{"formula": "H⁺ release by C₂H₄N₃⁺ in water to form its conjugate base C₂H₃N₃", "case": "ligand, in any protonation state: 1,2,3-triazole", "xc": "ωB97M-V/SMD//B3LYP-D4 with 12 explicit outer waters plus a DLPNO-CCSD(T) correction found without them", "remark": "the method's mean absolute error on like measurements is 1.0 log units", "acid ionization constant (pK_a) at 25 °C": -0.1}
{"formula": "formation of neutral [Rh(OH)₃(H₂O)₃] and H⁺ from the [Rh(OH)₂(H₂O)₄]⁺ cation in water", "xc": "ωB97M-V/SMD//B3LYP-D4 with 12 explicit outer waters", "remark": "this method missed its lab check; the method's mean absolute error on like measurements is 1.6 log units", "acid ionization constant (pK_a) at 25 °C": 5.2, "standard Gibbs free energy of reaction at 25 °C [kJ mol⁻¹]": 29.8}
{"formula": "acid ionization [WO₂(C₂H₄O₂)(OH)₂(H₂O)](aq) ⇌ H⁺(aq) + [WO₂(C₂H₃O₂)(OH)₂(H₂O)]⁻(aq)", "case": "ligand, in any protonation state: acetate", "xc": "ωB97M-V/SMD//B3LYP-D4 with 12 explicit outer waters plus a DLPNO-CCSD(T) correction found without them", "remark": "the same calculation in ωB97M-V/SMD missed its lab check; the method's mean absolute error on like measurements is 1.9 log units", "acid ionization constant (pK_a) at 25 °C": 1.4}
{"formula": "acid ionization [Si(OH)₄](aq) ⇌ H⁺(aq) + [SiO(OH)₃]⁻(aq)", "xc": "ωB97M-V/SMD//B3LYP-D4 with 12 explicit outer waters plus a DLPNO-CCSD(T) correction found without them", "remark": "the same calculation in ωB97M-V/SMD missed its lab check; the method's mean absolute error on like measurements is 1.9 log units", "acid ionization constant (pK_a) at 25 °C": 9.3}
{"formula": "ionization equilibrium [VO(OH)(H₂O)₄]⁺ ⇌ H⁺ + [VO(OH)₂(H₂O)₂] + H₂O in aqueous media", "xc": "LC-ωPBE-D3(BJ)/SMD//B3LYP-D4 with no outer waters and a literature proton hydration energy", "remark": "the same calculation in ωB97M-V/SMD missed its lab check; the method's mean absolute error on like measurements is 4.1 log units", "acid ionization constant (pK_a) at 25 °C": 2.8}
{"formula": "acid dissociation [Ir(OH)(H₂O)₅]²⁺ ⇌ [Ir(OH)₂(H₂O)₄]⁺ + H⁺ in water", "xc": "DLPNO-CCSD(T)/CBS//B3LYP-D4 plus ωB97M-V/SMD solvation with no outer waters and a literature proton hydration energy", "remark": "the same calculation in ωB97M-V/SMD missed its lab check; the method's mean absolute error on like measurements is 4.4 log units", "acid ionization constant (pK_a) at 25 °C": 1.7}
{"formula": "acid dissociation [Pt(NH₃)(H₂O)₃]²⁺ ⇌ [Pt(NH₃)(OH)(H₂O)₂]⁺ + H⁺ in water", "xc": "r²SCAN-D4/SMD//B3LYP-D4 with 12 explicit outer waters", "remark": "the same calculation in ωB97M-V/SMD missed its lab check; the method's mean absolute error on like measurements is 2.6 log units", "acid ionization constant (pK_a) at 25 °C": 1.0}
{"formula": "the aqueous equilibrium [Zn(C2O4)(H2O)4] ⇌ [Zn(C2O4)(OH)(H2O)2]⁻ + H2O + H⁺", "case": "ligand, in any protonation state: oxalate", "xc": "PBE0-D3(BJ)/SMD//B3LYP-D4 with no outer waters and a literature proton hydration energy", "remark": "the same calculation in ωB97M-V/SMD missed its lab check; the method's mean absolute error on like measurements is 4.1 log units", "acid ionization constant (pK_a) at 25 °C": 9.9}
{"formula": "acid ionization [ZrF(OH)₃(H₂O)₂](aq) ⇌ H⁺(aq) + [ZrF(OH)₄(H₂O)]⁻(aq)", "xc": "r²SCAN-D4/SMD//B3LYP-D4 with 12 explicit outer waters", "remark": "the same calculation in ωB97M-V/SMD missed its lab check; the method's mean absolute error on like measurements is 2.6 log units", "acid ionization constant (pK_a) at 25 °C": 2.8}
{"formula": "the aqueous equilibrium [Ni(C2H5O7P2)(H2O)4]⁻ ⇌ [Ni(C2H4O7P2)(H2O)4]²⁻ + H⁺", "case": "ligand, in any protonation state: 1-hydroxyethane-1,1-diphosphonate", "xc": "ωB97M-V/C-PCM//B3LYP-D4 with no outer waters and a literature proton hydration energy", "remark": "the same calculation in ωB97M-V/SMD missed its lab check", "acid ionization constant (pK_a) at 25 °C": 12.8}
{"formula": "[Bi(C₂H₃N₃)(H₂O)₇]³⁺(aq) ⇌ [Bi(C₂H₃N₃)(OH)(H₂O)₆]²⁺(aq) + H⁺(aq)", "case": "ligand, in any protonation state: 1,2,4-triazole", "xc": "r²SCAN-D4/SMD//B3LYP-D4 with 12 explicit outer waters", "remark": "the same calculation in ωB97M-V/SMD missed its lab check; the method's mean absolute error on like measurements is 2.6 log units", "acid ionization constant (pK_a) at 25 °C": -0.5}
{"formula": "the aqueous equilibrium [MoOF4(H2O)] ⇌ [MoOF4(OH)]⁻ + H⁺", "xc": "DLPNO-CCSD(T)/CBS//B3LYP-D4 plus ωB97M-V/SMD solvation with no outer waters and a literature proton hydration energy", "remark": "the same calculation in ωB97M-V/SMD missed its lab check; the method's mean absolute error on like measurements is 4.4 log units", "acid ionization constant (pK_a) at 25 °C": -2.2}
{"formula": "the aqueous equilibrium C3H7NO2 ⇌ C3H6NO2⁻ + H⁺", "case": "ligand, in any protonation state: β-alaninate", "xc": "ωB97M-V/SMD//B3LYP-D4 with no outer waters and a literature proton hydration energy", "remark": "this method missed its lab check; the method's mean absolute error on like measurements is 3.0 log units", "acid ionization constant (pK_a) at 25 °C": 10.1, "standard Gibbs free energy of reaction at 25 °C [kJ mol⁻¹]": 57.7}
{"formula": "the aqueous equilibrium [VO2Cl(H2O)3] ⇌ [VO2Cl(OH)]⁻ + 2 H2O + H⁺", "xc": "PBE0-D3(BJ)/SMD//B3LYP-D4 with 12 explicit outer waters", "remark": "the same calculation in ωB97M-V/SMD missed its lab check; the method's mean absolute error on like measurements is 2.2 log units", "acid ionization constant (pK_a) at 25 °C": -5.4}
{"formula": "the aqueous equilibrium [Ru(C2H3N3)(H2O)5]²⁺ ⇌ [Ru(C2H2N3)(H2O)5]⁺ + H⁺", "case": "ligand, in any protonation state: 1,2,4-triazole", "xc": "r²SCAN-D4/SMD//B3LYP-D4 with no outer waters and a literature proton hydration energy", "remark": "the same calculation in ωB97M-V/SMD missed its lab check; the method's mean absolute error on like measurements is 4.0 log units", "acid ionization constant (pK_a) at 25 °C": 6.7}
{"formula": "loss of H⁺ from [Ge(H₃SiO₄)(OH)₄]⁻ to give [Ge(H₂SiO₄)(OH)₄]²⁻ in aqueous solution", "case": "ligand, in any protonation state: silicate", "xc": "DLPNO-CCSD(T)/CBS//B3LYP-D4 plus ωB97M-V/SMD solvation with no outer waters and a literature proton hydration energy", "remark": "the same calculation in ωB97M-V/SMD missed its lab check; the method's mean absolute error on like measurements is 4.4 log units", "acid ionization constant (pK_a) at 25 °C": 18.0}
{"formula": "solution equilibrium C₂H₃N₃ ⇄ C₂H₂N₃⁻ + H⁺ (solvent: water)", "case": "ligand, in any protonation state: 1,2,3-triazole", "xc": "ωB97M-V/SMD//B3LYP-D4 with 12 explicit outer waters", "remark": "the method's mean absolute error on like measurements is 1.1 log units", "acid ionization constant (pK_a) at 25 °C": 9.1, "standard Gibbs free energy of reaction at 25 °C [kJ mol⁻¹]": 52.1}
{"formula": "[Hf(OH)(H₂O)₇]³⁺(aq) ⇌ [Hf(OH)₂(H₂O)₆]²⁺(aq) + H⁺(aq)", "xc": "ωB97M-V/C-PCM//B3LYP-D4 with no outer waters and a literature proton hydration energy", "remark": "the same calculation in ωB97M-V/SMD missed its lab check", "acid ionization constant (pK_a) at 25 °C": -8.8}
{"formula": "formation of [Cu(C₂O₄)(H₂O)]⁻ from aqueous [Cu(C₂HO₄)(H₂O)₂] with release of H₂O and H⁺", "case": "ligand, in any protonation state: oxalate", "xc": "DLPNO-CCSD(T)/CBS//B3LYP-D4 plus ωB97M-V/SMD solvation with no outer waters and a literature proton hydration energy", "remark": "the same calculation in ωB97M-V/SMD missed its lab check; the method's mean absolute error on like measurements is 4.4 log units", "acid ionization constant (pK_a) at 25 °C": 1.9}
{"formula": "loss of H⁺ from [Ge(C₃H₂O₄)(OH)₃(H₂O)]⁻ to give [Ge(C₃H₂O₄)(OH)₄]²⁻ in aqueous solution", "case": "ligand, in any protonation state: malonate", "xc": "LC-ωPBE-D3(BJ)/SMD//B3LYP-D4 with no outer waters and a literature proton hydration energy", "remark": "the same calculation in ωB97M-V/SMD missed its lab check; the method's mean absolute error on like measurements is 4.1 log units", "acid ionization constant (pK_a) at 25 °C": 6.9}
{"formula": "acid dissociation HS₂O₃⁻ ⇌ S₂O₃²⁻ + H⁺ in aqueous solution", "case": "ligand, in any protonation state: thiosulfate", "xc": "r²SCAN-D4/SMD//B3LYP-D4 with 12 explicit outer waters", "remark": "the method's mean absolute error on like measurements is 2.0 log units; a structure keeps a stray imaginary mode", "acid ionization constant (pK_a) at 25 °C": 1.4}
{"formula": "acid ionization [WO₂(C₂H₄NO₂)(OH)(H₂O)](aq) ⇌ H⁺(aq) + [WO₂(C₂H₄NO₂)(OH)₂]⁻(aq)", "case": "ligand, in any protonation state: glycinate", "xc": "r²SCAN-D4/SMD//B3LYP-D4 with 12 explicit outer waters", "remark": "the same calculation in ωB97M-V/SMD missed its lab check; the method's mean absolute error on like measurements is 2.6 log units", "acid ionization constant (pK_a) at 25 °C": 1.0}
{"formula": "acid ionization [Si(C₆H₅O₂)(OH)₃](aq) ⇌ H⁺(aq) + [Si(C₆H₄O₂)(OH)₃]⁻(aq)", "case": "ligand, in any protonation state: catecholate", "xc": "ωB97M-V/SMD//B3LYP-D4 with 12 explicit outer waters plus a DLPNO-CCSD(T) correction found without them", "remark": "the same calculation in ωB97M-V/SMD missed its lab check; the method's mean absolute error on like measurements is 1.9 log units", "acid ionization constant (pK_a) at 25 °C": 4.5}
{"formula": "the aqueous equilibrium [Cu(C2H4NO2)(H2O)] ⇌ [Cu(C2H4NO2)(OH)]⁻ + H⁺", "case": "ligand, in any protonation state: glycinate", "xc": "DLPNO-CCSD(T)/CBS//B3LYP-D4 plus ωB97M-V/SMD solvation with no outer waters and a literature proton hydration energy", "remark": "the same calculation in ωB97M-V/SMD missed its lab check; the method's mean absolute error on like measurements is 4.4 log units", "acid ionization constant (pK_a) at 25 °C": 10.2}